Computed values

Task: estimate the DFT-r2SCAN result for B6NbScTi (P-6m2).
Answer: density 5.05 g/cc, energy relative to the most stable decomposition products 25 meV/atom, atomisation energy per atom 6.80 eV per atom and density of states at the Fermi energy 0.11 per eV per atom